Calculated properties

Q: What does HSE give for orthorhombic HfMoGe [#62]?
A: The calculated VBM–CBM gap is 0.00 eV.

Q: What does GGA-PBEsol give for ScYS3 [R3c]?
A: The formation energy from the elements is -2.03 eV/atom.

Q: What does r²SCAN give for monoclinic Cs2Cd2SSe2 [#12] (+2% biaxial strain in (100), no Poisson relaxation)?
A: The frequency of the lowest Γ-point optical mode (negative values denote imaginary frequencies) is 28.54 cm⁻¹.

Task: estimate the r²SCAN result for tetragonal SnGe4C [#119] ((001) biaxial strain, ε = +1.5%) (remark: doubtful: the average over energy may be far from the value at the Fermi level itself, and can even change the other way).
Answer: near-Fermi-level density of states (DOS, window half-width ≈ 0.2 eV) 0.166 states/eV per atom

Q: What does sX-LDA give for tetragonal Be5Se2Te3 [#119]?
A: The V/N is 19.4 Å^3/atom.

Q: What does rVV10+SOC give for hexagonal VWSe2Te2 [#187]?
A: The calculated VBM–CBM gap is 0.00 eV.

Q: What does PBEsol+D3 give for zinc-blende aluminum nitride (at a pressure of 8 GPa)?
A: The calculated VBM–CBM gap is 3.18 eV.
In the lab, AlN (zinc blende, F-43m) at ambient pressure shows a band gap of 5.34 eV (indirect).

Q: What does r²SCAN give for TiTaInC [P-6m2] (on the lattice of TiVInC)?
A: The near-Fermi-level density of states (DOS, window half-width ≈ 0.2 eV) is 0.307 states/eV per atom.